DFT results

Pt5S2Se3Te5 [P3m1], neutral Se vacancy (site 2 of 3), 60-atom host supercell by r2SCAN+D3(BJ) -> mean density of states in a window of roughly ±0.4 eV centred on E_F 0.302 states/eV per atom
GaRh9W2 [P4/mmm] by HSE -> mean density of states in a window of roughly ±0.4 eV centred on E_F 0.402 states/eV per atom